formula	symmetry	system	functional	remark	result
Sc8C4N	R-3m	O substituting for N, 1 in 4	r2SCAN meta-GGA	doubtful: the average over energy may be far from the value at the Fermi level itself, and can even change the other way	density of electronic states g(E) within roughly 0.4 eV on either side of the Fermi level 0.500 states/eV per atom
SrIrGe3	I4mm	neutral Ge vacancy (5-fold site), 25-atom cell	r2SCAN meta-GGA	-	density of electronic states g(E) within roughly 0.4 eV on either side of the Fermi level 0.370 states/eV per atom
MoWVSe6	Cm, #8	-	rev-vdW-DF2	-	density of electronic states g(E) within roughly 0.4 eV on either side of the Fermi level 0.383 states/eV per atom; spin polarization near the Fermi level -7.48 %; largest on-site spin moment 0.424 Bohr magnetons; ΔH_mix relative to Mo2VSe6 (Cm) and W2VSe6 (Cm) -1.697 meV per atom
ZrMnFeP2	I-4m2, #119	Hf substituting for Zr (Hf(Zr)), 1 out of 5	TM	-	density of electronic states g(E) within roughly 0.4 eV on either side of the Fermi level 0.588 states/eV per atom
Rh4NiZnIn2	P4/mmm, #123	Hg substituting for Zn (Hg(Zn)), 1 out of 4	DFT (PBEsol)	-	density of electronic states g(E) within roughly 0.4 eV on either side of the Fermi level 0.747 states/eV per atom; spin polarization near the Fermi level -35.60 %; total spin magnetic moment of the cell 7.461 Bohr magnetons; largest on-site spin moment 0.889 Bohr magnetons
CoRh7Al8	Cmmm, #65	pair in the middle configuration	r2SCAN+rVV10	-	density of electronic states g(E) within roughly 0.4 eV on either side of the Fermi level 0.316 states/eV per atom; pair interaction energy (negative = attractive) -0.014 eV
Mg2WRh3	P4/mmm, #123	neutral antisite W on the Mg sublattice (W(Mg)), cell size N_atoms = 24	r2SCAN+rVV10	-	density of electronic states g(E) within roughly 0.4 eV on either side of the Fermi level 0.497 states/eV per atom
Zr2Cu2P3	P-1, #2	As substituting for P (As(P)) (next to 4 Cu and 3 Zr), 1 out of 12	HISS	-	density of electronic states g(E) within roughly 0.4 eV on either side of the Fermi level 0.265 states/eV per atom
Co6BGe2	P-62m, #189	neutral antisite Co on the Ge sublattice (Co(Ge)), cell size N_atoms = 27	r2SCAN meta-GGA	-	density of electronic states g(E) within roughly 0.4 eV on either side of the Fermi level 0.787 states/eV per atom; spin polarization near the Fermi level -68.03 %; total spin magnetic moment of the cell 26.18 Bohr magnetons; largest on-site spin moment 1.910 Bohr magnetons
ScRhNi4	F-43m, #216	neutral missing Sc atom (v(Sc)), cell size N_atoms = 24	r2SCAN meta-GGA	-	density of electronic states g(E) within roughly 0.4 eV on either side of the Fermi level 1.221 states/eV per atom; spin polarization near the Fermi level -62.76 %; total spin magnetic moment of the cell 12.57 Bohr magnetons; largest on-site spin moment 0.745 Bohr magnetons
Y10Ga3Bi3	P-62m, #189	-	DFT (PBEsol)	-	density of electronic states g(E) within roughly 0.4 eV on either side of the Fermi level 0.798 states/eV per atom
CaRuPtSi2	I-4m2, #119	-	HSE06 hybrid DFT	-	density of electronic states g(E) within roughly 0.4 eV on either side of the Fermi level 0.256 states/eV per atom
Ta13Cr3	Amm2, #38	-	r2SCAN meta-GGA	-	density of electronic states g(E) within roughly 0.4 eV on either side of the Fermi level 1.148 states/eV per atom
Ti2ZnO	P2_1/m, #11	-	r2SCAN+D3(BJ)-ATM	-	density of electronic states g(E) within roughly 0.4 eV on either side of the Fermi level 0.638 states/eV per atom
Sc2InAlC	P4/mmm, #123	Zn substituting for In (Zn(In)), with 25% zinc	WC	-	density of electronic states g(E) within roughly 0.4 eV on either side of the Fermi level 0.360 states/eV per atom
TiMo5IrAg	Pmm2, #25	Mg substituting for Ag (Mg(Ag)), 1 out of 4	HSE06 hybrid DFT	-	density of electronic states g(E) within roughly 0.4 eV on either side of the Fermi level 0.695 states/eV per atom